vdW-DF2 gives atomic Br adsorbed on bare cubic TaN(100), distorted (coverage 0.65 per nm²) (remark: the thin slab distorts; the surface is metastable, as it has a lower form) a shortest interfacial Br-Ta bond, adsorbate Br to substrate Ta of 2.62 Å.